DFT results

A surface Pt atom (bonded to H and 9 Pt; level with the adsorbate-free surface's top heavy atom; one of 3 alike) beside the adsorbed product of the step GeH4 → GeH3* + H* on bare Pt(111) (coverage 0.94 per nm²) was studied in PBEsol ΔSCF on r2SCAN+rVV10 geometries (remark: its lab check passed, but had no case like this; the program warned about the relaxation's electronic state; the product may have lower forms), where its E_B(Pt 4f7/2) (E_F = 0, calibrated to one experimental line) equals 70.83 eV and its Pt 4f7/2 binding energy shift relative to the substrate peak equals -0.23 eV.